- cubic In2O3 (space group Ia-3) in which S replaces 1.04% of the O atoms (4.8×10²⁰ cm⁻³), periodic array of neutral dopants, at the undoped r2SCAN lattice, no spin-orbit coupling: TASK on r2SCAN geometries (remark: not checked against measurements) band velocity relative to the undoped band's (corrected for the array's band folding, conduction band, at the level that one electron per dopant would reach) 1, spectral weight kept by the unfolded band (conduction band, at the level that one electron per dopant would reach) 99 %, share of the band on S (conduction band, at the level that one electron per dopant would reach) 0.6 %, share of the band on the replaced atom before doping (conduction band, at the level that one electron per dopant would reach) 0.4 %
- hexagonal InN (P63mc) with Te substituting for 6.25% of the N atoms (2.0×10²¹ cm⁻³), periodic array of neutral dopants, at the undoped r2SCAN lattice, no spin-orbit coupling: LAK on r2SCAN geometries (remark: not checked against measurements) band velocity relative to the undoped band's (corrected for the array's band folding, at the Fermi surface) 0.97, spectral weight kept by the unfolded band (at the Fermi surface) 77 %, share of the band on Te (at the Fermi surface) 1.3 %, share of the band on the replaced atom before doping (at the Fermi surface) 3.7 %
- tellurium-doped 2H-MoS2 (P63/mmc) at a doping level of 3.7×10²⁰ atoms/cm³ (1% S-site substitution), bulk layered crystal, periodic array of neutral dopants, at the undoped r2SCAN+rVV10 lattice, no spin-orbit coupling: LAK on r2SCAN+rVV10 geometries (remark: not checked against measurements) band velocity relative to the undoped band's (corrected for the array's band folding, conduction band, at the level that one electron per dopant would reach) 1.02, spectral weight kept by the unfolded band (conduction band, at the level that one electron per dopant would reach) 98 %, share of the band on Te (conduction band, at the level that one electron per dopant would reach) 0.7 %, share of the band on the replaced atom before doping (conduction band, at the level that one electron per dopant would reach) 0.3 %
- heavily magnesium-doped 3C-SiC (F-43m, doping concentration 3.0×10²¹ cm⁻³, 6.25% C-site substitution), periodic array of neutral dopants, at the undoped r2SCAN lattice, site symmetry 3m, no spin-orbit coupling: LAK on r2SCAN geometries (remark: not checked against measurements; another form is close in energy, and other methods may prefer it) band velocity relative to the undoped band's (corrected for the array's band folding, valence band, at the level that one hole per dopant would reach) 0.99, spectral weight kept by the unfolded band (valence band, at the level that one hole per dopant would reach) 57 %, share of the band on Mg (valence band, at the level that one hole per dopant would reach) 0.4 %, share of the band on the replaced atom before doping (valence band, at the level that one hole per dopant would reach) 4.5 %
- 0.781 at.% V-substituted Si (Fd-3m, impurity density 3.9×10²⁰ cm⁻³), periodic array of neutral dopants, at the undoped r2SCAN lattice, no spin-orbit coupling: LAK on r2SCAN geometries (remark: not checked against measurements; its carriers are neither clearly free nor bound) band velocity relative to the undoped band's (corrected for the array's band folding, valence band, at the level that one hole per dopant would reach) 0.64, spectral weight kept by the unfolded band (valence band, at the level that one hole per dopant would reach) 63 %, share of the band on V (valence band, at the level that one hole per dopant would reach) 23 %, share of the band on the replaced atom before doping (valence band, at the level that one hole per dopant would reach) 0.8 %
- heavily nitrogen-doped 4H-SiC (P6_3mc) with 0.781% silicon-site substitution (3.8×10²⁰ cm⁻³), periodic array of neutral dopants, site beside 4 C (quasi-cubic), at the undoped r2SCAN lattice, site symmetry m, no spin-orbit coupling: LAK on r2SCAN geometries (remark: not checked against measurements; another form is close in energy, and other methods may prefer it) band velocity relative to the undoped band's (corrected for the array's band folding, conduction band, at the level that one electron per dopant would reach) 0.93, spectral weight kept by the unfolded band (conduction band, at the level that one electron per dopant would reach) 83 %, share of the band on N (conduction band, at the level that one electron per dopant would reach) 2.9 %, share of the band on the replaced atom before doping (conduction band, at the level that one electron per dopant would reach) 0.5 %
- heavily doped AlP (F-43m) with 1.56% substitution of Al by Zn ([Zn] = 3.8×10²⁰ cm⁻³), periodic array of neutral dopants, at the undoped r2SCAN lattice, no spin-orbit coupling: TASK on r2SCAN geometries (remark: not checked against measurements) band velocity relative to the undoped band's (corrected for the array's band folding, at the Fermi surface) 0.88, spectral weight kept by the unfolded band (at the Fermi surface) 74 %, share of the band on Zn (at the Fermi surface) 4.6 %, share of the band on the replaced atom before doping (at the Fermi surface) 0.2 %
- heavily doped BP (F-43m) with 1.56% substitution of P by Se ([Se] = 6.7×10²⁰ cm⁻³), periodic array of neutral dopants, at the undoped r2SCAN lattice, no spin-orbit coupling: LAK on r2SCAN geometries (remark: not checked against measurements) band velocity relative to the undoped band's (corrected for the array's band folding, at the Fermi surface) 0.98, spectral weight kept by the unfolded band (at the Fermi surface) 93 %, share of the band on Se (at the Fermi surface) 3.1 %, share of the band on the replaced atom before doping (at the Fermi surface) 1.0 %
- Zn-doped InAlP2 (P-4m2, 1.4×10²¹ cm⁻³, 12.5% of In sites substituted), ordered alloy, periodic array of neutral dopants, at the undoped r2SCAN lattice, no spin-orbit coupling: LAK on r2SCAN geometries (remark: not checked against measurements) band velocity relative to the undoped band's (corrected for the array's band folding, at the Fermi surface) 1, spectral weight kept by the unfolded band (at the Fermi surface) 87 %, share of the band on Zn (at the Fermi surface) 5.7 %, share of the band on the replaced atom before doping (at the Fermi surface) 2.2 %
- InSb (F-43m) with Cd on 6.25% of the In sites (9.0×10²⁰ cm⁻³), periodic array of neutral dopants, at the undoped r2SCAN+rVV10 lattice, no spin-orbit coupling: r²SCAN (remark: not checked against measurements) band velocity relative to the undoped band's (corrected for the array's band folding, at the Fermi surface) 1, spectral weight kept by the unfolded band (at the Fermi surface) 90 %, share of the band on Cd (at the Fermi surface) 2.8 %, share of the band on the replaced atom before doping (at the Fermi surface) 1.4 %
- ZnSe (F-43m) with N on 6.25% of the Se sites (1.4×10²¹ cm⁻³), periodic array of neutral dopants, at the undoped r2SCAN lattice, no spin-orbit coupling: r²SCAN (remark: not checked against measurements) band velocity relative to the undoped band's (corrected for the array's band folding, at the Fermi surface) 0.93, spectral weight kept by the unfolded band (at the Fermi surface) 93 %, share of the band on N (at the Fermi surface) 5.1 %, share of the band on the replaced atom before doping (at the Fermi surface) 4.8 %
- AlAs (F-43m) with Zn on 6.25% of the Al sites (1.4×10²¹ cm⁻³), periodic array of neutral dopants, at the undoped r2SCAN lattice, no spin-orbit coupling: HSE06 on r2SCAN geometries (remark: not checked against measurements) band velocity relative to the undoped band's (corrected for the array's band folding, at the Fermi surface) 1.02, spectral weight kept by the unfolded band (at the Fermi surface) 78 %, share of the band on Zn (at the Fermi surface) 5.0 %, share of the band on the replaced atom before doping (at the Fermi surface) 1.1 %
- 4H-SiC (P63mc) with Tl on 6.25% of the C sites (3.0×10²¹ cm⁻³), periodic array of neutral dopants, site beside 4 Si (hexagonal), at the undoped r2SCAN lattice, site symmetry 3m, no spin-orbit coupling: HSE06 on r2SCAN geometries (remark: not checked against measurements; the structure may be peculiar to so small a cell; another form is close in energy, and other methods may prefer it) band velocity relative to the undoped band's (corrected for the array's band folding, valence band, at the level that one hole per dopant would reach) 0.73, spectral weight kept by the unfolded band (valence band, at the level that one hole per dopant would reach) 64 %, share of the band on Tl (valence band, at the level that one hole per dopant would reach) 0.3 %, share of the band on the replaced atom before doping (valence band, at the level that one hole per dopant would reach) 4.6 %
- heavily doped ZnTe (F-43m) with 1.56% substitution of Zn by Li ([Li] = 2.8×10²⁰ cm⁻³), periodic array of neutral dopants, at the undoped r2SCAN+rVV10 lattice, no spin-orbit coupling: TASK on r2SCAN geometries (remark: not checked against measurements) band velocity relative to the undoped band's (corrected for the array's band folding, at the Fermi surface) 0.97, spectral weight kept by the unfolded band (at the Fermi surface) 96 %, share of the band on Li (at the Fermi surface) 0.2 %, share of the band on the replaced atom before doping (at the Fermi surface) 0.3 %
- heavily doped CdTe (F-43m) with 3.12% substitution of Cd by Al ([Al] = 4.5×10²⁰ cm⁻³), periodic array of neutral dopants, at the undoped r2SCAN+rVV10 lattice, no spin-orbit coupling: r²SCAN (remark: not checked against measurements) band velocity relative to the undoped band's (corrected for the array's band folding, at the Fermi surface) 0.98, spectral weight kept by the unfolded band (at the Fermi surface) 92 %, share of the band on Al (at the Fermi surface) 4.1 %, share of the band on the replaced atom before doping (at the Fermi surface) 1.4 %
- C-substituted AlAs (F-43m, As-site dopant fraction 6.25%, dopant concentration 1.4×10²¹ cm⁻³), periodic array of neutral dopants, at the undoped r2SCAN lattice, no spin-orbit coupling: r²SCAN (remark: not checked against measurements) band velocity relative to the undoped band's (corrected for the array's band folding, at the Fermi surface) 0.99, spectral weight kept by the unfolded band (at the Fermi surface) 88 %, share of the band on C (at the Fermi surface) 1.6 %, share of the band on the replaced atom before doping (at the Fermi surface) 5.1 %